Simulation summary

Crystal  System  Method  Remark  Solution energy per atom at the most stable site relative to triplet O2 gas [eV]
additional O atom in a-WSi2  single structural model, most stable position, neighboring silicon atoms at 1.76, 1.77 and 1.77 Å, no zero-point correction  r²SCAN  not checked against measurements; a learned potential made the glass  -3.39